Simulation summary

EuCN2 in #140
functional: r²SCAN+rVV10
mean atomic volume: 13.2 A^3/atom